Relaxed structures from a DFT study of the reaction Zn-O + HCl → Zn-Cl + H-O of one molecule with one Zn-O bond in amorphous Zn2SiO4

They can include metastable forms, forms that only their symmetry keeps from distorting, and reference structures, such as a clean host or a free molecule. Many lattices were held, and may come from another functional. Learned potentials proposed many of the starting structures, and made any amorphous part.

A cell of the film after the reaction (1 Cl, 1 H, 64 O, 16 Si and 32 Zn atoms), relaxed in r2SCAN+rVV10:
114
Lattice="10.7586 0.0829 0.1027 0.0851 10.853 0.1202 0.1073 0.1251 11.2043" pbc="T T T"
O 5.165 7.487 0.13
Zn 6.739 6.238 0.202
O 2.88 9.095 0.18
O 0.1 7.768 0.306
O 8.743 3.344 0.417
Zn 0.678 4.46 0.656
Zn 3.187 7.19 0.709
Zn 5.304 0.876 0.945
O 7.259 0.586 1.004
Zn 2.458 1.944 1.013
Si 8.328 10.121 1.15
O 4.288 4.866 1.266
O 1.948 0.155 1.704
Zn 6.009 3.698 1.666
O 1.897 5.856 1.66
Zn 5.701 8.536 1.705
Si 3.036 9.754 1.661
O 7.564 8.869 1.849
O 7.095 5.383 1.872
O 4.611 10.103 1.889
Si 9.089 3.348 1.993
Zn 0.756 7.386 2.186
O 10.129 4.584 2.295
Si 3.051 4.815 2.32
O 9.462 10.436 2.279
O 4.983 2.189 2.393
O 2.246 3.382 2.351
Zn 0.295 0.324 2.646
O 2.636 8.447 2.603
O 10.034 2.105 2.696
O 7.693 2.979 2.788
Zn 8.052 1.075 3.003
O 5.441 7.017 2.956
H 4.621 6.494 3.184
Si 6.785 6.062 3.317
Zn 0.557 3.319 3.384
Zn 8.629 8.78 3.612
O 10.525 8.228 3.732
O 3.461 5.362 3.785
Si 4.937 1.613 3.893
O 7.904 7.006 4.009
O 6.274 0.6 4.052
O 3.559 0.808 4.052
O 6.389 4.973 4.431
O 1.035 0.445 4.478
Zn 3.176 8.093 4.452
O 8.49 10.412 4.924
O 1.664 7.062 5.05
O 5.122 2.664 5.095
Si 2.509 0.267 5.181
O 0.707 3.85 5.17
Si 0.229 7.811 5.172
Zn 2.094 5.214 5.373
Si 7.026 0.172 5.5
Zn 7.032 3.315 5.538
O 8.843 4.075 5.638
O 3.037 9.592 5.638
Zn 10.167 0.204 5.695
Zn 4.853 5.061 5.695
Zn 8.336 5.978 5.665
Cl 5.074 7.418 5.661
O 10.017 6.856 6.034
O 0.201 9.172 6.059
Si 10.246 3.549 6.301
O 7.397 1.506 6.355
O 10.121 1.941 6.537
O 2.755 1.056 6.573
O 3.28 4.325 6.57
O 6.131 10.176 6.56
Zn 4.005 2.564 6.734
O 6.039 4.282 7.102
Zn 4.339 9.208 7.069
O 7.863 6.062 7.626
O 10.538 4.3 7.729
Zn 10.663 6.21 7.739
Zn 8.728 1.79 7.926
O 1.841 6.146 7.884
Zn 5.83 0.498 8.067
Zn 10.84 9.183 8.081
O 9.31 10.337 8.217
Zn 2.304 4.236 8.31
Si 6.953 4.842 8.293
O 4.131 7.645 8.355
O 4.844 2.112 8.489
Zn 2.743 0.588 8.576
O 1.746 2.413 8.686
O 7.916 3.626 8.822
Si 2.615 7.264 8.783
O 1.739 8.652 8.826
O 4.371 10.285 8.75
Zn 7.889 7.447 8.895
O 10.027 7.591 9.012
O 7.375 0.82 9.282
O 7.069 9.105 9.27
Si 8.242 10.231 9.421
O 9.906 2.106 9.558
O 6.262 5.589 9.599
Zn 9.63 4.085 9.672
Si 0.718 1.869 9.821
O 3.627 3.944 9.83
Zn 4.973 8.79 9.804
O 1.152 0.294 9.854
Si 4.579 2.655 10.004
O 2.767 6.545 10.241
Zn 4.473 5.543 10.386
O 10.658 5.53 10.477
Zn 7.74 2.279 10.601
Si 10.066 7.05 10.591
Zn 1.201 9.373 10.611
O 8.486 7.055 10.849
O 3.885 1.468 10.923
O 5.916 2.958 10.938
O 9.018 10.024 10.856
O 1.001 2.706 11.219

A cell of the film with the gas or its products, at a minimum along the reaction's path (1 Cl, 1 H, 64 O, 16 Si and 32 Zn atoms), relaxed in r2SCAN+rVV10:
114
Lattice="11.0656 0.1353 -0.1049 0.1391 10.9908 -0.0523 -0.1065 -0.0518 11.2857" pbc="T T T"
O 0.801 1.768 -0.014
Si 0.876 6.054 0.123
O 10.912 7.426 0.344
O 2.438 6.465 0.444
O 4.508 7.947 0.427
O 10.069 10.219 0.4
O 7.537 6.62 0.459
O 6.458 2.128 0.557
Zn 0.733 9.138 0.629
O 0.399 4.602 0.698
O 8.623 3.712 0.872
O 3.547 1.577 1.094
Zn 6.356 8.061 1.151
Zn 1.959 2.793 1.334
O 8 9.013 1.313
Zn 7.777 5.22 1.773
Si 9.146 10.041 1.762
Zn 3.405 8.09 2.087
O 8.43 0.497 2.244
O 1.668 8.92 2.34
Zn 6.998 1.804 2.402
O 3 4.286 2.418
Zn 10.696 4.712 2.427
O 4.955 10.585 2.375
Si 3.926 0.961 2.548
O 0.635 2.91 2.779
O 6.248 5.063 2.864
O 0.947 6.029 2.874
O 10.124 9.446 2.947
O 5.492 8.225 2.957
Zn 4.777 3.971 3.058
O 9.171 5.628 3.134
Zn 0.162 7.739 3.22
O 4.999 1.996 3.283
O 2.617 0.659 3.426
Si 2.385 5.46 3.387
O 3.409 6.72 3.5
Zn 0.98 10.376 3.487
Si 5.54 9.708 3.652
Zn 6.176 6.628 3.901
O 10.701 0.974 3.999
Zn 8.756 0.571 4.169
Si 0.315 2.277 4.223
O 7.608 2.31 4.19
O 6.946 10.235 4.168
O 7.848 7.529 4.475
Si 8.978 6.396 4.569
O 10.528 3.561 4.901
O 2.115 4.853 4.876
O 4.473 9.631 4.93
O 10.463 7.008 4.963
Zn 5.878 2.182 5.15
Zn 3.819 7.696 5.191
O 1.611 2.037 5.296
Zn 8.613 3.459 5.341
O 4.792 3.854 5.304
O 1.583 9.927 5.346
Zn 2.853 0.295 5.375
Zn 0.356 5.089 5.589
Zn 7.69 9.145 5.627
O 5.321 6.5 5.657
O 8.582 5.35 5.771
O 8.893 10.872 5.927
Zn 2.976 3.554 6.059
H 1.243 2.132 6.217
O 2.249 7.499 6.3
Si 5.136 5.083 6.406
O 6.272 0.945 6.533
Si 1.82 9.039 6.679
Si 7.821 0.873 6.954
O 3.706 1.159 6.96
O 8.554 2.343 6.966
Zn 10.399 7.474 7.006
Zn 5.033 10.381 6.991
O 6.323 4.499 7.334
O 8.777 8.433 7.263
O 6.466 9.225 7.342
O 3.847 5.105 7.421
O 0.364 5.699 7.421
O 0.44 8.918 7.546
O 3.086 9.648 7.492
Zn 7.878 5.594 7.635
Zn 10 10.236 7.593
Cl 1.589 3.277 7.781
Zn 2.429 6.362 7.921
Si 7.491 8.443 8.344
O 8.142 0.19 8.371
Si 3.545 1.201 8.593
Zn 9.545 2.173 8.61
O 6.811 6.983 8.604
Si 10.712 5.309 8.736
O 9.353 6.168 8.769
O 2.023 0.954 9.049
Zn 5.046 4.144 8.981
O 10.597 0.506 9.151
O 10.341 3.808 9.193
O 4.208 2.49 9.334
O 3.077 7.51 9.417
O 4.509 10.988 9.375
Zn 3.14 9.481 9.459
O 0.826 5.782 9.793
O 8.088 8.983 9.773
O 6.869 3.956 10.006
Si 0.911 0.55 10.14
Zn 6.585 5.911 10.201
Zn 8.898 10.847 10.17
O 8.611 1.889 10.392
O 4.603 5.544 10.385
O 1.627 10.097 10.627
Si 3.646 6.784 10.759
Zn 4.764 1.416 10.924
Si 7.531 2.922 11.054
Zn 10.282 3.158 11.113
Zn 8.874 7.794 11.16

A cell of the film after the reaction (1 Cl, 1 H, 64 O, 16 Si and 32 Zn atoms), relaxed in r2SCAN+rVV10:
114
Lattice="11.0656 0.1353 -0.1049 0.1391 10.9908 -0.0523 -0.1065 -0.0518 11.2857" pbc="T T T"
O 0.921 1.632 -0.014
Zn 10.613 3.179 -0.014
Zn 8.944 7.977 0.049
Si 0.651 6.238 0.078
O 6.62 1.667 0.158
O 2.281 6.426 0.278
O 7.523 6.669 0.437
O 4.409 7.92 0.434
O 9.998 10.377 0.471
O 11.049 5.022 0.551
O 10.877 7.664 0.581
Zn 0.719 9.409 0.625
O 3.63 1.449 1.219
O 8.108 3.54 1.204
Zn 6.307 8.041 1.166
Zn 2.059 2.624 1.43
O 7.946 9.085 1.398
Zn 7.681 5.333 1.82
Si 9.087 10.123 1.839
Zn 3.347 8.168 2.079
O 0.284 2.784 2.263
O 1.658 9.088 2.291
O 8.402 0.528 2.427
Zn 7.379 2.157 2.43
O 2.935 4.24 2.407
O 5.249 10.534 2.39
Zn 10.564 4.813 2.461
Si 4.346 0.962 2.607
Zn 11.13 7.831 2.718
O 6.16 5.157 2.898
O 0.919 6.01 2.943
O 5.432 2.11 3.038
O 9.123 6.021 3.016
O 5.66 8.151 2.991
O 10.084 9.43 2.98
Zn 4.74 3.996 3.096
Si 2.383 5.454 3.39
O 3.398 6.731 3.372
Zn 0.751 10.278 3.627
Si 5.704 9.62 3.699
O 3.306 0.731 3.817
Si 0.248 2.357 3.857
O 10.663 1.041 3.977
H 2.479 1.616 4.052
Zn 6.197 6.585 4.098
Zn 8.688 0.525 4.385
O 7.772 2.295 4.402
O 1.788 2.404 4.374
O 10.52 3.812 4.36
O 7.033 10.226 4.375
Si 8.897 6.4 4.601
O 7.804 7.574 4.756
O 2.252 4.94 4.927
O 4.565 9.447 4.872
Zn 5.982 2.211 5.119
Zn 3.831 7.637 5.092
O 4.717 3.69 5.185
O 10.383 6.813 5.168
O 1.628 9.942 5.27
Zn 8.926 3.378 5.469
O 8.266 5.187 5.493
Zn 0.468 5.093 5.591
O 5.147 6.322 5.737
Zn 3.444 10.919 5.651
Zn 7.559 9.166 5.892
Zn 2.691 3.225 6.004
O 2.312 7.517 6.246
O 8.754 0.125 6.363
Si 4.927 4.843 6.35
Si 1.779 9.017 6.582
O 6.25 1.103 6.673
Cl 0.378 2.346 6.824
O 3.495 1.553 6.915
Zn 10.343 7.351 7.055
Si 7.776 1.16 7.235
O 8.475 2.626 7.273
O 3.618 4.713 7.341
O 6.112 4.386 7.366
Zn 7.752 5.343 7.425
O 8.854 8.56 7.4
O 0.418 8.802 7.446
O 2.946 9.801 7.39
O 0.914 5.377 7.492
O 6.429 9.082 7.615
Zn 10.126 10.255 7.565
Zn 2.612 6.329 7.777
O 9.549 5.709 7.952
Zn 5.901 10.805 8.137
Si 3.37 1.367 8.523
Si 7.614 8.345 8.484
Zn 9.919 2.393 8.564
Si 10.937 5.234 8.613
O 7.605 0.519 8.723
O 7.157 6.804 8.671
O 1.847 1.1 8.911
Zn 5 4.097 9.013
O 10.483 0.459 9.154
O 4.229 0.107 9.286
O 3.128 7.476 9.318
Zn 3.069 9.422 9.259
O 3.973 2.568 9.45
O 10.903 3.826 9.358
O 0.312 6.275 9.768
O 8.127 9.016 9.872
Si 0.875 0.53 10.048
O 6.826 3.917 10.052
Zn 6.563 5.846 10.237
Zn 8.85 11.048 10.233
O 4.569 5.548 10.37
O 1.612 10.06 10.436
O 8.927 2.212 10.466
Si 3.569 6.768 10.728
Zn 4.714 1.476 10.929
Si 7.516 2.837 11.038

A cell of the film after the gas was taken out (64 O, 16 Si and 32 Zn atoms), relaxed in r2SCAN+rVV10:
112
Lattice="11.0656 0.1353 -0.1049 0.1391 10.9908 -0.0523 -0.1065 -0.0518 11.2857" pbc="T T T"
O 0.775 1.757 0.019
Si 0.819 6.082 0.036
Zn 8.989 7.954 -0.024
O 2.41 6.404 0.311
O 10.956 7.515 0.385
O 4.511 7.932 0.397
O 10.052 10.216 0.375
O 7.591 6.64 0.453
Zn 0.8 9.342 0.504
O 6.45 2.081 0.569
O 0.296 4.676 0.66
O 8.604 3.695 0.946
O 3.474 1.478 1.168
Zn 6.382 8.02 1.176
Zn 1.947 2.727 1.441
O 8.005 9.057 1.389
Zn 7.771 5.237 1.8
Si 9.18 10.075 1.786
Zn 3.475 8.218 2.066
O 1.726 9.051 2.187
O 8.516 0.536 2.284
Zn 6.979 1.725 2.424
O 3.02 4.299 2.395
O 4.799 10.448 2.448
Zn 10.687 4.721 2.458
Si 3.866 0.886 2.634
Zn 0.21 7.758 2.727
O 0.63 2.945 2.845
O 6.213 5.085 2.84
O 0.947 6.041 2.874
O 10.214 9.463 2.917
O 9.22 5.836 3.034
O 5.575 8.165 2.962
Zn 4.779 3.926 3.12
O 5.016 1.907 3.25
Si 2.413 5.495 3.343
O 3.394 6.794 3.408
Zn 0.997 10.396 3.513
O 2.581 0.691 3.569
Si 5.54 9.629 3.696
Zn 6.215 6.583 3.994
O 10.776 1.043 4.13
Zn 8.851 0.664 4.212
O 7.573 2.251 4.205
O 6.907 10.289 4.163
Si 0.368 2.378 4.363
Si 8.942 6.419 4.54
O 7.874 7.624 4.511
O 10.452 3.698 4.848
O 2.205 4.956 4.859
O 4.549 9.449 5.001
Zn 5.825 2.058 5.127
O 4.791 3.735 5.241
O 10.392 6.857 5.176
Zn 3.796 7.605 5.159
Zn 8.578 3.437 5.297
O 1.578 9.928 5.365
O 1.558 2.282 5.479
O 8.208 5.302 5.487
Zn 2.496 0.579 5.603
Zn 0.432 5.143 5.578
Zn 7.674 9.209 5.65
O 5.243 6.37 5.691
O 8.87 10.909 5.96
Zn 2.759 3.557 6.179
O 2.27 7.481 6.344
Si 5.084 4.909 6.361
O 6.205 0.861 6.55
Si 1.822 9.021 6.68
Zn 4.968 10.32 6.857
Si 7.756 0.881 6.98
O 3.67 1.315 7.013
O 8.44 2.378 6.974
Zn 10.354 7.475 7.044
O 8.805 8.57 7.337
O 6.26 4.448 7.376
O 3.76 4.819 7.361
O 1.062 4.88 7.441
Zn 7.851 5.536 7.412
O 6.391 9.153 7.429
O 3.054 9.723 7.479
O 0.441 8.862 7.551
Zn 10.025 10.275 7.579
O 9.717 5.831 7.902
Zn 2.546 6.28 7.883
O 8.069 0.24 8.412
Si 7.514 8.461 8.38
Si 10.989 5.033 8.51
Si 3.49 1.303 8.633
Zn 9.444 2.193 8.608
O 7.121 6.888 8.618
O 1.895 1.332 8.938
Zn 5.138 4.092 9.015
O 10.565 0.542 9.096
O 10.535 3.655 9.185
O 4.168 2.55 9.435
O 3.124 7.489 9.354
Zn 3.175 9.456 9.417
O 4.206 0.072 9.5
O 0.628 5.901 9.701
O 8.036 9.007 9.838
Si 0.893 0.687 10.039
O 6.919 3.946 10.053
Zn 6.637 5.9 10.207
Zn 8.866 10.872 10.169
O 4.66 5.568 10.325
O 8.639 1.904 10.442
O 1.656 10.225 10.443
Si 3.659 6.768 10.724
Zn 4.69 1.422 11.005
Si 7.534 2.901 11.118
Zn 10.279 3.16 11.158

A cell of the film with the gas or its products, at a minimum along the reaction's path (1 Cl, 1 H, 64 O, 16 Si and 32 Zn atoms), relaxed in r2SCAN+rVV10:
114
Lattice="10.7586 0.0829 0.1027 0.0851 10.853 0.1202 0.1073 0.1251 11.2043" pbc="T T T"
O 0.334 7.77 0.135
O 2.924 9.106 0.177
Zn 3.231 7.212 0.311
H 5.32 8.136 0.317
O 8.707 3.354 0.355
Zn 0.765 4.4 0.568
O 5.238 7.213 0.646
Zn 5.228 1.062 0.887
Zn 2.365 1.941 1.097
O 7.487 0.669 1.229
O 2.082 5.91 1.244
Zn 7.15 7.009 1.19
Si 8.307 10.064 1.196
O 4.418 4.729 1.354
O 1.774 0.147 1.538
Si 2.922 9.776 1.666
Si 9.117 3.391 1.904
Zn 0.824 7.484 2.024
O 7.378 8.919 1.993
O 4.355 10.355 2.146
Zn 6.057 4.058 2.247
O 10.2 4.582 2.182
Si 3.053 4.909 2.2
O 9.625 10.002 2.155
O 2.167 3.507 2.251
O 5.18 2.3 2.408
Zn 0.169 0.241 2.523
O 9.963 2.071 2.588
O 6.709 5.865 2.638
O 2.413 8.509 2.567
O 7.76 3.235 2.825
Zn 8.018 1.282 3.05
Zn 5.708 9.384 3.004
Zn 0.528 3.288 3.334
O 3.198 5.528 3.668
O 10.569 7.878 3.722
Zn 8.818 8.796 3.657
O 3.365 1.23 3.929
Si 4.895 1.703 3.863
O 5.214 7.771 3.913
O 6.039 0.463 4.025
Si 6.405 6.645 4.038
Zn 3.252 7.738 4.164
O 0.976 0.384 4.319
O 7.798 7.382 4.477
O 8.524 10.742 4.654
Si 2.492 0.264 4.93
O 5.165 2.713 5.089
O 0.58 3.824 5.12
O 3.247 9.64 5.072
O 6.115 5.543 5.182
Si 0.301 7.682 5.177
Zn 2.061 5.134 5.255
O 1.803 7.094 5.283
Si 7.08 10.861 5.491
Zn 10.201 0.198 5.603
O 8.672 4.051 5.661
Zn 6.829 3.446 5.789
Zn 8.367 6.043 5.822
O 10.837 9.198 6.038
O 6.474 9.502 6.002
O 10.171 6.692 6.098
Si 10.118 3.537 6.267
O 2.658 0.97 6.388
O 7.064 1.228 6.445
O 9.97 1.913 6.435
Zn 4.613 9.181 6.362
Zn 3.786 2.583 6.583
O 3.205 4.392 6.596
Zn 4.754 5.571 6.567
O 4.009 7.37 7.054
O 5.928 4.21 7.438
O 10.478 4.229 7.699
O 8.007 5.889 7.741
Zn 10.721 6.12 7.852
Zn 5.866 0.698 7.983
Zn 8.874 1.589 7.986
Zn 10.874 9.074 7.979
O 4.55 10.181 8.063
Zn 2.855 0.455 8.31
O 1.863 6.13 8.281
Si 2.891 7.373 8.277
O 9.448 10.303 8.273
O 4.493 1.995 8.437
Zn 2.365 4.273 8.411
Si 7.08 4.717 8.44
O 1.973 8.728 8.452
O 1.792 2.485 8.591
O 7.988 3.432 8.837
O 7.225 8.88 8.901
O 10.04 7.572 9.051
O 7.442 0.717 9.172
Zn 7.853 7.13 9.232
Zn 5.206 8.762 9.171
Si 8.246 10.083 9.34
O 1.352 0.27 9.618
O 10.01 1.984 9.559
O 3.916 7.282 9.586
Si 0.847 1.829 9.72
Zn 9.701 3.959 9.678
O 6.564 5.595 9.724
O 3.774 4.157 9.838
Si 4.45 2.675 9.944
O 10.704 5.489 10.424
Zn 1.401 9.355 10.364
Zn 7.717 2.206 10.586
Si 10.172 7.027 10.601
O 5.883 2.772 10.726
Zn 4.973 5.43 10.706
O 3.694 1.619 10.934
O 8.828 9.865 10.864
Cl 5.765 10.114 10.934
O 1.02 2.671 11.13
O 8.647 7.018 11.138

A cell of the film after the reaction (1 Cl, 1 H, 64 O, 16 Si and 32 Zn atoms), relaxed in r2SCAN+rVV10:
114
Lattice="10.7586 0.0829 0.1027 0.0851 10.853 0.1202 0.1073 0.1251 11.2043" pbc="T T T"
O 0.339 7.767 0.109
Zn 3.245 7.225 0.199
O 2.911 9.118 0.163
O 8.686 3.373 0.361
Zn 0.779 4.418 0.53
O 5.164 6.979 0.694
Zn 5.224 1.04 0.876
Zn 2.35 1.93 1.074
Zn 7.137 7.173 1.101
O 7.533 0.706 1.244
O 2.125 5.887 1.195
Si 8.345 10.101 1.215
O 1.754 0.143 1.514
O 4.433 4.627 1.471
H 5.088 6.514 1.549
Si 2.908 9.776 1.657
Si 9.134 3.417 1.899
Zn 0.85 7.471 1.998
O 7.417 8.959 2.034
O 10.219 4.606 2.159
Si 3.023 4.881 2.215
O 9.659 10.02 2.173
O 4.314 10.383 2.176
O 2.145 3.482 2.253
Zn 6.102 4.056 2.346
O 5.267 2.247 2.417
Zn 0.185 0.269 2.545
O 9.977 2.095 2.583
O 6.706 5.95 2.566
O 2.407 8.514 2.567
O 7.803 3.275 2.864
Zn 5.707 9.437 2.997
Zn 8.043 1.311 3.07
Zn 0.52 3.317 3.341
O 3.135 5.549 3.662
O 10.574 7.849 3.699
Zn 8.841 8.8 3.656
O 3.36 1.262 3.932
Si 4.906 1.682 3.865
O 5.215 7.789 3.859
Si 6.418 6.675 4.006
O 6.005 0.413 4.071
Zn 3.249 7.789 4.189
O 0.99 0.38 4.336
O 7.802 7.394 4.485
O 8.519 10.769 4.655
Si 2.51 0.28 4.937
O 5.181 2.709 5.077
O 0.575 3.837 5.128
O 6.095 5.536 5.104
O 3.287 9.665 5.09
Si 0.289 7.681 5.16
Zn 2.045 5.161 5.269
O 1.799 7.127 5.297
Si 7.086 10.852 5.515
Zn 10.201 0.214 5.603
O 8.668 4.053 5.657
Zn 6.836 3.437 5.784
Zn 8.375 6.042 5.806
O 10.778 9.196 6.011
O 10.18 6.674 6.083
O 6.511 9.49 6.054
Si 10.113 3.545 6.272
O 2.673 0.985 6.394
O 9.966 1.922 6.439
Zn 4.645 9.19 6.405
O 7.069 1.226 6.465
Zn 4.758 5.591 6.521
Zn 3.79 2.603 6.575
O 3.206 4.409 6.589
O 3.994 7.378 6.988
O 5.917 4.226 7.402
O 10.461 4.245 7.701
O 7.982 5.899 7.712
Zn 10.756 6.129 7.838
Zn 5.867 0.703 8.004
Zn 8.847 1.601 7.982
Zn 10.853 9.09 7.956
O 4.558 10.191 8.108
Si 2.903 7.412 8.233
Zn 2.845 0.441 8.302
O 1.884 6.156 8.282
O 9.438 10.329 8.284
O 4.496 2.014 8.429
Zn 2.387 4.298 8.416
Si 7.063 4.726 8.416
O 1.964 8.76 8.401
O 1.792 2.512 8.578
O 7.963 3.434 8.819
O 7.224 8.91 8.934
O 10.043 7.582 9.018
O 7.424 0.726 9.215
Zn 7.832 7.147 9.183
Zn 5.197 8.831 9.306
Si 8.25 10.101 9.368
O 10.001 2.006 9.546
O 3.929 7.346 9.528
O 1.34 0.287 9.596
Si 0.839 1.851 9.697
Zn 9.669 3.972 9.672
O 6.551 5.597 9.7
Si 4.432 2.663 9.941
O 3.745 4.145 9.884
Zn 1.392 9.369 10.341
O 10.685 5.497 10.4
Zn 7.7 2.212 10.606
Si 10.166 7.04 10.569
O 5.865 2.815 10.722
Zn 5.073 5.241 10.802
O 3.705 1.586 10.928
O 8.865 9.891 10.883
O 1.02 2.684 11.111
O 8.636 7.039 11.089
Cl 5.835 10.012 11.093

A cell of the film after the gas was taken out (64 O, 16 Si and 32 Zn atoms), relaxed in r2SCAN+rVV10:
112
Lattice="10.7586 0.0829 0.1027 0.0851 10.853 0.1202 0.1073 0.1251 11.2043" pbc="T T T"
O 0.312 7.763 0.141
O 5.278 7.461 0.201
O 8.776 3.316 0.326
Zn 0.779 4.39 0.52
Zn 3.375 7.242 0.559
Zn 5.371 1.143 0.867
Zn 2.433 1.938 0.968
Zn 6.945 7.143 1.046
O 7.389 0.668 1.223
Si 8.314 10.114 1.249
O 4.406 4.825 1.28
O 2.041 5.902 1.305
O 1.909 0.129 1.529
Si 3.1 9.815 1.472
O 4.599 10.351 1.815
Si 9.145 3.379 1.884
Zn 0.882 7.449 2.011
O 7.391 8.957 1.987
O 2.21 3.458 2.19
Zn 6.065 4.125 2.168
O 10.232 4.566 2.156
Si 3.064 4.888 2.188
O 2.665 8.464 2.335
O 9.592 10.162 2.253
O 5.178 2.361 2.413
Zn 0.293 0.274 2.506
O 9.985 2.065 2.607
O 6.675 5.952 2.557
O 7.764 3.236 2.766
Zn 5.74 9.453 3.021
Zn 8.071 1.275 3.075
Zn 0.573 3.327 3.304
Zn 8.846 8.811 3.647
O 3.237 5.462 3.671
O 10.64 7.98 3.679
O 3.455 1.093 3.895
Si 4.931 1.714 3.852
O 5.234 7.828 3.871
O 6.084 0.469 4.04
Si 6.417 6.692 3.985
Zn 3.285 7.76 4.137
O 1.067 0.305 4.333
O 7.795 7.441 4.468
O 8.507 10.715 4.742
Si 2.584 0.182 4.952
O 5.189 2.703 5.087
O 0.596 3.795 5.108
O 3.328 9.552 5.141
O 6.143 5.607 5.154
O 1.809 7.089 5.193
Si 0.307 7.683 5.151
Zn 2.074 5.131 5.277
Zn 10.249 0.182 5.568
Si 7.075 10.912 5.571
O 8.68 4.04 5.652
Zn 6.861 3.388 5.818
Zn 8.312 6.035 5.809
O 10.153 6.663 6.002
O 10.814 9.174 6.06
Si 10.125 3.502 6.247
O 6.345 9.698 6.272
O 2.805 0.877 6.408
O 9.975 1.877 6.415
O 7.106 1.297 6.513
Zn 4.752 5.561 6.534
Zn 3.861 2.549 6.603
O 3.229 4.334 6.574
Zn 4.524 9.116 6.674
O 3.953 7.279 7.152
O 5.958 4.234 7.392
O 10.481 4.19 7.681
O 8.038 5.922 7.773
Zn 10.543 6.116 7.825
Zn 8.787 1.527 7.939
Zn 5.838 0.473 8.017
Zn 10.761 9.069 8.003
O 1.721 6.018 8.085
Si 2.761 7.236 8.309
O 9.271 10.261 8.289
Zn 2.862 0.444 8.395
O 4.589 1.944 8.39
Zn 2.295 4.19 8.351
Si 7.094 4.721 8.42
O 1.871 8.623 8.422
O 4.49 10.018 8.473
O 1.79 2.362 8.559
O 7.993 3.418 8.789
O 9.96 7.576 9.069
O 7.299 0.667 9.341
Zn 7.699 7.145 9.319
O 7.049 8.924 9.303
O 9.971 1.944 9.498
Si 8.173 10.078 9.471
O 1.274 0.185 9.637
Zn 9.723 3.942 9.628
Si 0.8 1.75 9.688
O 6.533 5.532 9.714
O 3.561 7.028 9.716
O 3.735 4.058 9.782
Si 4.504 2.631 9.889
Zn 4.975 8.779 9.901
Zn 1.452 9.227 10.31
O 10.687 5.489 10.408
Zn 7.744 2.255 10.533
Zn 4.809 5.55 10.519
Si 10.125 7.02 10.615
O 5.904 2.787 10.727
O 3.799 1.5 10.859
O 8.884 9.925 10.941
O 1.018 2.624 11.08
O 8.621 6.992 11.185
O 3.204 9.329 11.162
